formula  system  theory  remark  binding energy E_b of the tantalum 4f7/2 level with respect to the Fermi energy after calibration to one experimental line [eV]
distorted cubic TaN(100) without adsorbates  surface Ta atom (bonded to 5 N, and to S of the adsorbate; 0.6 Å below the adsorbate-free surface's top heavy atom) beside reacted SF6 (split into F2S (on Ta) and 4 × F (on Ta)), adsorbate coverage of 0.65 per nm²  RPBE ΔSCF on r2SCAN+rVV10 geometries  its lab check passed, but had no case like this; the thin slab distorts; the surface is metastable, as it has a lower form; the slab is probably too thin, so it may be 0.4 eV off; its calibration, in a metal, may not carry over; other products may be lower  23.55